{"formula": "Pt2Se8SnTi", "sg": "Cm", "case": "2D form, 3 layers", "xc": "HSE06+D3", "remark": "doubtful: the reference from which the result counts may be unsound", "electron affinity (EA) [eV]": 4.74}
{"formula": "AcClS(110) surface", "sg": "F-43m", "case": "17.2 Å film", "xc": "HSE06 hybrid DFT", "electron affinity (EA) [eV]": 1.40}
{"formula": "Se4TeZr", "sg": "P2/m", "case": "2D form, 2 layers", "xc": "HSE06+D3", "electron affinity (EA) [eV]": 4.52}
{"formula": "InSbTe3", "sg": "Pnma", "case": "2D form, 1 layer", "xc": "BEEF-vdW", "electron affinity (EA) [eV]": 4.39}
{"formula": "K2MoO2S2", "sg": "C2/c", "case": "(001) surface, 12.3 Å film", "xc": "HSEsol+SOC", "electron affinity (EA) [eV]": 3.24}
{"formula": "Au2BaGeTe4(010) surface", "sg": "I222", "case": "15.9 Å film", "xc": "optPBE-vdW", "electron affinity (EA) [eV]": 4.84}
{"formula": "BeHg2Te3(100) surface", "sg": "Cmc2_1", "case": "19.6 Å film", "xc": "DFT-LDA", "electron affinity (EA) [eV]": 4.38}
{"formula": "RuAsSe", "sg": "P21", "case": "(100) surface, 11.2 Å film", "xc": "GGA-PBEsol", "electron affinity (EA) [eV]": 5.01}
{"formula": "GaGeInTe3(11-20) surface", "sg": "P3m1", "case": "6.3 Å film", "xc": "r2SCAN meta-GGA", "electron affinity (EA) [eV]": 4.37}
{"formula": "ordered AlAs0.6Sb0.4(010) surface", "sg": "Cm", "case": "8.3 Å film", "xc": "PBEsol+D3", "electron affinity (EA) [eV]": 4.15}
{"formula": "ordered Cd0.8Hg0.2S0.8Se0.2(010) surface", "sg": "Cm", "case": "6.2 Å film", "xc": "GGA-PBEsol", "electron affinity (EA) [eV]": 4.24}
{"formula": "Ba2CdAsBi", "sg": "Cmc21", "case": "(110) surface, 4.6 Å film", "xc": "HISS", "electron affinity (EA) [eV]": 1.84}
{"formula": "CSn2Y4(100) surface", "sg": "I4/mmm", "case": "4.7 Å film", "xc": "HSE06 hybrid DFT", "electron affinity (EA) [eV]": 2.61}
{"formula": "perovskite GaLuO3(001) surface", "case": "10.3 Å film", "xc": "HSE12s+SOC", "electron affinity (EA) [eV]": 2.92}
{"formula": "Cl6LiRbTe(11-20) surface", "sg": "P312", "case": "9.9 Å film", "xc": "HSE06 hybrid DFT", "electron affinity (EA) [eV]": 4.18}
{"formula": "InGa4P4Sb", "sg": "Imm2", "case": "(100) surface, 6.0 Å film", "xc": "HSE06 hybrid DFT", "electron affinity (EA) [eV]": 4.56}